Computed values

Q: What does PBEsol give for tetragonal ordered In0.8Ga0.2Pb [P4/mmm]?
A: The mean atomic volume is 27.1 Å^3/atom.

Q: What does r2SCAN give for tetragonal KCo2As2 [I4/mmm]?
A: The mean atomic volume is 19.1 Å^3/atom.